1. RuI3 (P-31m): r2SCAN+rVV10 net magnetic moment μ 0.25 μB/atom
2. Cd8S6TeSe (Pm): DFT (PBEsol) effective mass of electrons 0.10 m_e
3. ZrIrSi (Pnma), on the lattice of NbIrSi: DFT (PBEsol) density of electronic states g(E) within roughly 0.4 eV on either side of the Fermi level 0.517 states/eV per atom, isotropic shear modulus μ (Hill approximation) 144.9 GPa, Young's modulus E in the Hill approximation 374.4 GPa, Poisson's ratio from the Hill-averaged bulk and shear moduli 0.292, longitudinal wave velocity of the polycrystalline aggregate 6.465 km/s, polycrystalline transverse sound velocity 3.505 km/s
4. Ta2Sr3O8 (R-3m), -1% uniaxial strain along [1-100]: DFT (r2SCAN) (remark: doubtful: the cells may differ in a second way, such as a distortion that only some of them made, so their differences needn't come from the stated change) reciprocal of the direction-averaged inverse hole effective mass 2.235 m_e, strain-induced change in total energy 0.432 meV atom⁻¹, applied uniaxial stress (σ > 0 for tension) -0.791 GPa
5. Ta3Cr5 (P4/mmm): MACE-MPA-0 (machine-learned potential) single-crystal elastic constant C44 61.89 GPa, Poisson's ratio from the Hill-averaged bulk and shear moduli 0.341, longitudinal wave velocity of the polycrystalline aggregate 5.428 km/s, polycrystalline transverse sound velocity 2.665 km/s, Debye temperature ΘD from the average sound velocity 367.7 K
6. CdAuKS2 (P2/c): hybrid DFT (HSE06) maximum first-shell S–neighbour separation r_max 2.620 Å
7. Al2Pt2CoCrTi2 (P-4m2): PBEsol+DMFT max. long-lived d moment (PM state) 0.753 μ_B, largest equal-time local magnetic moment of any d shell 1.868 μ_B, quasiparticle mass enhancement factor m*/mb 1.956
8. BiPd2Te (P-6m2), -2.4% uniaxial strain along [1-100]: DFT (r2SCAN) density of electronic states g(E) within roughly 0.2 eV on either side of the Fermi level 0.473 states/eV per atom, average electron speed at the Fermi level 6.207 10⁵ m/s, strain-induced change in total energy 2.436 meV atom⁻¹, applied uniaxial stress (σ > 0 for tension) -1.439 GPa